Computed values

low-density non-crystalline InGaZnO4 (mass density 5.53 g/cm³), O atom (bonded to 2 In, 1 Ga and 1 Zn; 3.56 Å from the defect) at an O vacancy (charge +2; the missing O was bonded to 3 In and 1 Ga; nearest metals In at 1.7 Å, Ga at 2.5 Å, In at 2.5 Å, In at 2.6 Å and Zn at 3.0 Å) by LAK on r2SCAN geometries (remark: such values missed their lab check; a learned potential made the glass; includes a lasting rearrangement of the glass) -> C_Q (e²qQ/h) of ¹⁷O 1.80 MHz
amorphous In-Ga-Zn oxide (In:Ga:Zn = 2:1:2), O atom (bonded to 2 In and 2 Zn; 2.72 Å from the defect) at an O vacancy holding one H (charge -1; as H on metal; the missing O was bonded to 3 In; nearest metals In at 2.1 Å, In at 2.1 Å, In at 2.2 Å, Ga at 3.3 Å and In at 3.3 Å) by DFT-r2SCAN (remark: such values missed their lab check; a learned potential made the glass; metals trap two of the electrons, and in HSE06 such forms are almost never as stable as charge +1) -> C_Q (e²qQ/h) of ¹⁷O 1.67 MHz, ηQ 0.45
amorphous phase of In-Ga-Zn-O with 2:1:1 cation stoichiometry, O atom (bonded to 3 In and 1 Zn; to 2 In and 1 Zn without the defect; 2.76 Å from the defect) at an O vacancy (charge 0; the missing O was bonded to 2 In and 2 Zn; nearest metals In at 1.3 Å, In at 1.8 Å, Zn at 2.3 Å, Zn at 2.7 Å and Ga at 3.5 Å) by HSE06 on r2SCAN geometries (remark: such values missed their lab check; a learned potential made the glass; includes a lasting rearrangement of the glass) -> C_Q (e²qQ/h) of ¹⁷O -1.68 MHz
amorphous phase of In-Ga-Zn-O with 3:1:1 cation stoichiometry, O atom (bonded to 3 In and 1 Zn; 3.40 Å from the defect) at interstitial H (charge +1; as a hydroxyl; nearest metals In at 2.6 Å, In at 2.6 Å, In at 3.0 Å, Ga at 3.2 Å and In at 3.8 Å) by DFT-r2SCAN (remark: such values missed their lab check; a learned potential made the glass) -> C_Q (e²qQ/h) of ¹⁷O 3.59 MHz, ηQ 0.47